DFT results

formula, system, method, remark, min. Si-N bond distance [angstrom], Si-N bond length (max) [angstrom], substrate–adsorbate bond distance d(Si–Cl) [angstrom]
clean β-Si3N4(0001) slab, "surface Si atom (bonded to 3 N, and to Cl of the adsorbate; 0.3 Å below the adsorbate-free surface's top heavy atom) beside intact adsorbed SiMe3Cl, areal coverage of 0.67 per square nanometer", r2SCAN+rVV10, "the surface is metastable, as it has a lower form; at best metastable, as a reacted form is lower", 1.61, 1.78, 2.25